Simulation summary

| Crystal | Symmetry | Functional | Result |
|---|---|---|---|
| CaLa2Pt9 | R-3m, no. 166 | r2SCAN | highest zero-field quadrupole resonance frequency of the La nuclei 1.79 MHz |
| HfZr3C2 | P-3m1, no. 164 | r2SCAN | highest zero-field quadrupole resonance frequency of the Zr nuclei 1.77 MHz |